PET-MAD-S 1.6 (machine-learned potential) run on Ga₆As₃P₂Sb (space group Cm), +3% uniaxial strain along [001] finished: volume = 23.4 Å^3/atom